{"formula": "3C-SiC", "sg": "F-43m", "case": "Ru on Si's site, 3C polytype, charge +1, spin 1/2, about D2d symmetry, nucleus: Ru with 4 C at 1.96 Å, part of the defect and with the most spin", "xc": "PBEsol on HSE06 geometries", "remark": "not checked against measurements", "C_Q(¹⁰¹Ru) [MHz]": 119}